Computed values

Compound; Symmetry; Case; Functional; Remark; Result
InGaZnO4; P2/m, monoclinic; complex formed by a N-on-O substitution and a Sn-on-Ga substitution, Ga and Zn ordered in rows, charge +1, spin 1/2, on the O site with 2 Ga and 2 Zn at a mean 2.03 Å, about C1 symmetry, nucleus: Zn with 3 O at 1.95 to 1.99 Å and 1 N at 1.98 Å, 1.98 Å from the atom with the most spin; DD-PBE0 on HSE06 geometries; -; "quadrupole coupling eQVzz/h of ⁶⁷Zn 8.52 MHz; net spin on the atom (in its Voronoi cell) 0.005 electrons"
gaseous Fe(O2CH)2; -; name: bis(formato)iron; binary-encounter-Bethe (BEB) theory on Hartree-Fock orbitals with an ωB97M-V threshold; "not checked against measurements; Hartree-Fock's electronic state may differ from DFT's"; "peak total electron-impact ionization cross section 11.2 Å²; electron energy at the peak of the ionization cross section 104 eV"
O_i in a-In-Ga-Zn-O (In:Ga:Zn = 1:1:4); -; at a site where it rests at charge 0 as a peroxide ion, with O bonded to Ga at 1.87 Å, Zn at 2.01 Å, and O bonded to In at 2.10 Å, Ga at 2.16 Å, Fermi level at the conduction band minimum, against ½O2; DD-PBE0; "a learned potential made the glass; not checked against measurements, and a related check on crystals missed; one site in one model; includes a lasting rearrangement of the glass"; "formation energy (charge 0) 1.27 eV; formation energy (charge -2) -2.71 eV"
(101) surface of α-cristobalite SiO2 with a single-silanol density of 4.9 nm⁻²; -; etch step (*O)3SiBr + HF(g) → (*O)3SiF + HBr(g) (HF replacing Br), supercell cross-section 1.63 nm²; r2SCAN+rVV10; this method missed its lab check on barriers; "activation barrier (from the adsorbed state) 1.55 eV; transition-state energy (relative to the separated reactants) 1.00 eV; reverse barrier (from the adsorbed products) 1.90 eV"
aqueous conversion of [ZrCl2(OH)3(H2O)]⁻ (octahedral, singlet) to [ZrCl2(OH)3(H2O)2]⁻ (pentagonal bipyramidal, singlet); -; balanced with H2O(l); r2SCAN-D4/SMD//B3LYP-D4 with no outer waters; not checked against measurements; standard Gibbs energy change at 25 °C 28.4 kJ/mol
first intermediate in the aqueous cleavage of the Si-H bond of Si(AsH2)(SiH3)(OH)-H (a cluster model of silicon with arsenic) by OH⁻; -; "3 further explicit waters, etchant at 1 mol/L, associative path; at this point: adduct"; B3LYP-D4/C-PCM; -; Si-H distance (bond to the leaving group) 1.489 Å
freestanding (001)-oriented HfO2 thin film 6 cation layers thick, cut from the ferroelectric orthorhombic Pca2_1 phase; -; bulk polarization along c, 1×2 supercell (52 Å²) containing 1 Mg in place of Hf in the central layers and 1 O vacancy, with 2 OH⁻ bound to the positive termination and as many H⁺ to the negative; r2SCAN+rVV10; "not checked against measurements; the doped film is only metastable; sensitive to the arrangement of H; the k-mesh can miss a band edge"; "ionisation energy (polarization's positive face) 6.67 eV; ionisation energy (polarization's negative face) 5.61 eV; electron affinity (polarization's positive face) 2.67 eV; electron affinity (polarization's negative face) 1.61 eV; calculated band gap (counting any surface states) 4.01 eV"
O-modified H:Si0.5Ge0.5(100)-(2×1) (0.8 O adsorbed per nm², initially one H per dimer atom); -; removal of one surface atom as GeO(g), 1.23 nm^2 surface supercell; RPBE//r2SCAN+rVV10; "not checked against measurements; a rebuilt layer, which a real surface needn't reach; an upper bound; one random arrangement of the alloy"; removal energy (at the easiest site found, with any ligands taken from the surface) 3.11 eV